Si diffusion in bulk bcc W; PBEsol (remark: the same calculation in r2SCAN missed its lab check); Si–V pair migration energy (W sites) 1.84 eV